When the point defect Br_I in matlockite-type BaFI (P4/nmm) (substitution level 1/8) is calculated with revPBE (remark: doubtful: it includes the strain energy of another functional's geometry), the substitutional energy is -0.55 eV. We ran SevenNet-l3i5 (machine-learned potential) on the point defect Pb_Al in trigonal LiAlS2 (P3m1) (substitution level 1/9) and found that its substitutional energy is 1.29 eV.